First-principles data

At the HSE06 level, TaZnPd6 in P-6m2 shows a density of states within about 0.2 eV of the Fermi level of 0.230 states/eV per atom. According to LDA, NaCl-type GaTe has a density of states within about 0.2 eV of the Fermi level of 0.376 states/eV per atom and a mean Fermi velocity of 12.03 10⁵ m/s. At the HSE06 level, Ge$_{2}$TiTe$_{4}$ in C2/m, No. 12 (remark: doubtful: the average over energy may be far from the value at the Fermi level itself, and can even change the other way) shows a density of states within about 0.2 eV of the Fermi level of 0.063 states/eV per atom. At the r²SCAN level, Nb3W2 in C2/m shows a density of states within about 0.2 eV of the Fermi level of 0.774 states/eV per atom, a shear modulus (Hill average) of 48.72 GPa, a Young's modulus (Hill average) of 136.3 GPa, a Poisson's ratio (Hill average) of 0.399, a longitudinal speed of sound in a polycrystal of 4.796 km/s and a transverse speed of sound in a polycrystal of 1.964 km/s. According to r²SCAN, YVNi4 in F-43m (remark: not the ground state) has a density of states within about 0.2 eV of the Fermi level of 0.962 states/eV per atom, a spin polarisation near the Fermi level of 24.07 % and a largest spin moment on one atom of 2.371 μB. According to PBEsol, RuSi in P6$_{3}$/mmc, No. 194 has a density of states within about 0.2 eV of the Fermi level of 0.554 states/eV per atom and an energy relative to the P4/nmm structure of 93.36 meV/atom. According to r²SCAN, GaFeY in P4/nmm, No. 129 (under biaxial strain of -2% in the (110) plane) has a density of states within about 0.2 eV of the Fermi level of 0.553 states/eV per atom, an energy relative to the unstrained cell of 9.703 meV/atom and a mean in-plane stress, positive in tension of -4.156 GPa. According to PBEsol, Al$_{2}$PdPt$_{3}$Y$_{2}$ in P3m1, No. 156 (-1.5% uniaxial deformation along [0001], cell otherwise fixed) has a density of states within about 0.2 eV of the Fermi level of 0.523 states/eV per atom, an energy relative to the unstrained cell of 2.465 meV/atom and a uniaxial stress, positive in tension of -3.003 GPa. According to r²SCAN, cubic perovskite BaNiO3 (in the SrNiO3 lattice) (remark: doubtful) has a density of states within about 0.2 eV of the Fermi level of 0.809 states/eV per atom and a spin polarisation near the Fermi level of -66.81 %. At the SOGGA level, ordered InSn$_{0.5}$Ge$_{0.5}$Se$_{2}$ in P2/m, No. 10 shows a density of states within about 0.2 eV of the Fermi level of 0.443 states/eV per atom. At the r2SCAN+rVV10 level, HfSnS2Te2 in P-3m1 (+1% biaxial strain in the (0001) plane) shows a density of states within about 0.2 eV of the Fermi level of 0.161 states/eV per atom. According to vdW-DF, In$_{3}$Te$_{4}$ in R$\bar{3}$m, No. 166 (+1.5% axial strain in the [0001] direction) has a density of states within about 0.2 eV of the Fermi level of 0.201 states/eV per atom. According to PBEsol, Ga$_{5}$IrU in P4/mmm, No. 123 (+1% axial strain in the [100] direction) has a density of states within about 0.2 eV of the Fermi level of 0.589 states/eV per atom, an energy relative to the unstrained cell of 1.135 meV/atom and a uniaxial stress, positive in tension of 2.098 GPa. At the PBEsol level, AgPdLa$_{2}$O$_{6}$ in R$\bar{3}$, No. 148 (using the La$_{2}$PdCuO$_{6}$ cell parameters) shows a density of states within about 0.2 eV of the Fermi level of 0.479 states/eV per atom. According to r2SCAN+SOC, InPd$_{2}$Zr in P4/mmm, No. 123 has a density of states within about 0.2 eV of the Fermi level of 0.556 states/eV per atom and a mean Fermi velocity of 3.940 10⁵ m/s. According to HSE06, Y3Pd2In3 in P-62m (-1.6% biaxial strain in the (0001) plane) has a density of states within about 0.2 eV of the Fermi level of 0.491 states/eV per atom and a mean in-plane stress, positive in tension of -2.248 GPa. According to HSE03, Co3Pd2Ge3 in P3m1 (on the lattice of Co3Pd2Ni3) has a density of states within about 0.2 eV of the Fermi level of 0.299 states/eV per atom, a spin polarisation near the Fermi level of -14.55 % and a largest spin moment on one atom of 1.824 μB. At the rMS-RPBEl level, PbZnO$_{3}$ in R32, No. 155 shows a density of states within about 0.2 eV of the Fermi level of 0.249 states/eV per atom. According to HSE06, Al$_{4}$Ru$_{5}$Ti in P4/mmm, No. 123 has a density of states within about 0.2 eV of the Fermi level of 0.431 states/eV per atom. At the r²SCAN level, InB$_{3}$NP$_{3}$ in Pm, No. 6 (at 6 GPa) shows a density of states within about 0.2 eV of the Fermi level of 0.180 states/eV per atom. At the PBEsol level, Mo$_{4}$Cr$_{2}$Ta$_{3}$ in P$\bar{3}$m1, No. 164 (remark: doubtful) shows a density of states within about 0.2 eV of the Fermi level of 0.580 states/eV per atom. According to PBEsol, Cu$_{5}$AgNi$_{2}$ in Pmm2, No. 25 has a density of states within about 0.2 eV of the Fermi level of 0.506 states/eV per atom. According to TM, WZrS$_{3}$Se in Pm, No. 6 (+1.5% axial strain in the [001] direction) has a density of states within about 0.2 eV of the Fermi level of 0.579 states/eV per atom. At the SCAN level, Mo$_{3}$Sb in Pm$\bar{3}$n, No. 223 (under biaxial strain of +3% in the (001) plane) shows a density of states within about 0.2 eV of the Fermi level of 0.683 states/eV per atom. At the PBEsol level, GaY$_{2}$Sc$_{2}$P$_{5}$ in R$\bar{3}$m, No. 166 shows a density of states within about 0.2 eV of the Fermi level of 0.181 states/eV per atom. At the LDA level, Ga$_{4}$Ag$_{2}$YCa in Amm2, No. 38 shows a density of states within about 0.2 eV of the Fermi level of 0.340 states/eV per atom. According to PBEsol, Fe3Pd in P2/m has a density of states within about 0.2 eV of the Fermi level of 0.776 states/eV per atom, a mean Fermi velocity of 3.346 10⁵ m/s, a spin polarisation near the Fermi level of -52.97 % and a largest spin moment on one atom of 2.681 μB. At the r²SCAN level, Al$_{2}$Co$_{2}$Ir$_{2}$CuHf in P$\bar{4}$m2, No. 115 shows a density of states within about 0.2 eV of the Fermi level of 0.333 states/eV per atom. According to PBEsol, SnPbTi$_{4}$ in P$\bar{6}$m2, No. 187 has a density of states within about 0.2 eV of the Fermi level of 0.700 states/eV per atom. At the r²SCAN level, MnP-type NiSi (+3.6% shear, axes [001] and [100]) shows a density of states within about 0.2 eV of the Fermi level of 0.263 states/eV per atom, an energy relative to the unstrained cell of 7.070 meV/atom and a shear stress of 5.245 GPa. At the r²SCAN level, MoV$_{2}$CrO$_{6}$ in R3, No. 146 (remark: doubtful) shows a density of states within about 0.2 eV of the Fermi level of 0.625 states/eV per atom, a spin polarisation near the Fermi level of -26.49 % and a largest spin moment on one atom of 2.667 μB. According to HISS, LiCuAg3Zn4 in Imm2 (+1% biaxial strain in the (010) plane) has a density of states within about 0.2 eV of the Fermi level of 0.216 states/eV per atom, an energy relative to the unstrained cell of 1.521 meV/atom and a mean in-plane stress, positive in tension of 1.664 GPa.